Task: estimate the r²SCAN result for a neutral Nb interstitial in BaTaNb2O6 (Amm2) (30-atom cell, from the pure elements) (remark: doubtful: it includes the strain energy of another functional's geometry).
Answer: ΔEf 2.97 eV

Q: What does PET-OMat-S (machine-learned potential) give for a neutral cobalt vacancy defect (site 2 of 2) in Co3NiSi8 (I4/mmm) (relative to the pure elements, supercell of 24 atoms)?
A: The ΔEf is 2.62 eV.

Task: estimate the SCAN result for a neutral copper vacancy defect in L12 AuCu3 (Pm-3m) (supercell size: 32 atoms, chemical potential limit: Au-rich) (remark: doubtful: it includes the strain energy of another functional's geometry).
Answer: ΔEf 0.91 eV

Task: estimate the PBEsol result for a neutral aluminum vacancy defect in Zr5Al2C3 (R-3m) (relative to the pure elements, supercell of 30 atoms).
Answer: ΔEf 2.65 eV

Task: estimate the SevenNet-0 (machine-learned potential) result for a neutral tin-on-silicon antisite (site 2 of 5) in SnSi5 (P2/m) (supercell size: 24 atoms, chemical potential limit: Sn-rich).
Answer: ΔEf 0.55 eV

Q: What does PBEsol give for a neutral niobium vacancy defect (site 1 of 2) in TiNb2TaC4 (P2/m) (relative to the pure elements, supercell of 32 atoms)?
A: The ΔEf is 5.70 eV.

Task: estimate the PET-OMAD-S (machine-learned potential) result for a neutral N interstitial in ZrCu5 (F-43m) (24-atom cell, Zr-rich).
Answer: ΔEf 0.64 eV

Q: What does PET-OMat-S (machine-learned potential) give for a neutral gold vacancy defect in AuCu2 (P-3m1) (supercell size: 27 atoms, chemical potential limit: Cu-rich)?
A: The ΔEf is 0.61 eV.

Task: estimate the PBE+rVV10L result for a neutral nitrogen vacancy defect (next to 2 In and 4 Sc) in Sc4InN5 (C2/m) (relative to the pure elements, supercell of 30 atoms) (remark: doubtful: it includes the strain energy of another functional's geometry).
Answer: ΔEf 2.34 eV

Q: What does r²SCAN give for a neutral arsenic vacancy defect (site 2 of 4) in Ga2Al5As7 (P1) (relative to the pure elements, supercell of 28 atoms) (remark: doubtful: it includes the strain energy of another functional's geometry)?
A: The ΔEf is 4.47 eV.

Task: estimate the PBEsol result for a neutral indium-on-aluminum antisite (site 4 of 5) in InAl5As6 (P3m1) (relative to the pure elements, supercell of 48 atoms).
Answer: ΔEf 0.54 eV

Q: What does r²SCAN give for a neutral barium self-interstitial in PbCl2-type barium bromide (supercell size: 24 atoms, chemical potential limit: Br-rich)?
A: The ΔEf is 10.93 eV.

Q: What does PBE give for a neutral tin vacancy defect in rock-salt tin(II) telluride (supercell size: 32 atoms, chemical potential limit: Te-rich) (remark: doubtful: it includes the strain energy of another functional's geometry)?
A: The ΔEf is 0.01 eV.

Q: What does PBE give for a neutral germanium vacancy defect in Si4GeC3 (P-43m) (relative to the pure elements, supercell of 32 atoms)?
A: The ΔEf is 1.11 eV.

Task: estimate the PET-OMat-S (machine-learned potential) result for a neutral germanium-on-silicon antisite (site 4 of 4) in Ge2Si (P3m1) (supercell size: 48 atoms, chemical potential limit: Ge-rich).
Answer: ΔEf 0.04 eV

Q: What does PET-MAD-S 1.6 (machine-learned potential) give for a neutral germanium vacancy defect in Sn2GeSeTe2 (P3m1) (relative to the pure elements, supercell of 24 atoms)?
A: The ΔEf is 0.05 eV.